{"formula": "ZnMgCa₃", "sg": "Cmcm, orthorhombic", "xc": "r2SCAN meta-GGA", "shear modulus [GPa]": 16.9, "Young's modulus [GPa]": 41.5, "Poisson ratio": 0.23, "density [g/cm³]": 2.27, "hydrostatic bulk modulus [GPa]": 25.5, "universal anisotropy index": 0.71}
{"formula": "Zn₆Cu₅Pt", "sg": "Immm, orthorhombic", "xc": "r2SCAN meta-GGA", "volume [Å³/atom]": 13}
{"formula": "Sc2Ni2Ag", "sg": "P4/mbm", "xc": "r2SCAN meta-GGA", "elastic constant (C11) [GPa]": 157, "elastic constant (C12) [GPa]": 93.5, "elastic constant (C13) [GPa]": 85.2, "elastic constant (C33) [GPa]": 141, "elastic constant (C44) [GPa]": 45.7, "elastic constant (C66) [GPa]": 44.0}
{"formula": "Be₂LiRbCl₆", "sg": "R-3, rhombohedral", "xc": "r²SCAN+rVV10 shifted to the HSE06 gap", "refractive index at 589 nm (across c)": 1.63, "refractive index at 589 nm (along c)": 1.56}
{"formula": "Ba2Ag3ZnAl4", "sg": "P-4m2", "xc": "r2SCAN meta-GGA", "electrons per atom (filled shells, Al 3p)": 2.7, "band centre from the Fermi level (filled shells, Al 3p) [eV]": -2.16}
{"formula": "ReLiK₄O₆", "sg": "C2/m, monoclinic", "xc": "r2SCAN meta-GGA", "quadrupole coupling size (Re) [MHz]": 903, "highest NQR line (Re) [MHz]": 256}
{"formula": "GaIr₂CaSi", "sg": "P4/nmm, tetragonal", "xc": "r2SCAN meta-GGA", "mean Bader basin volume (Ca) [Å³]": 12.6, "mean Bader basin volume (Ir) [Å³]": 24.7, "mean Bader basin volume (Ga) [Å³]": 13.9, "mean Bader basin volume (Si) [Å³]": 10.2}
{"formula": "SnRhNiSc", "sg": "F-43m, cubic", "xc": "r2SCAN meta-GGA", "electrons per atom (filled shells, Sc 3d)": 1.9, "band centre from the Fermi level (filled shells, Sc 3d) [eV]": -2.62, "electrons per atom (filled shells, Ni 3d)": 8.9, "band centre from the Fermi level (filled shells, Ni 3d) [eV]": -2.02, "electrons per atom (filled shells, Rh 4d)": 8.5, "band centre from the Fermi level (filled shells, Rh 4d) [eV]": -2.78}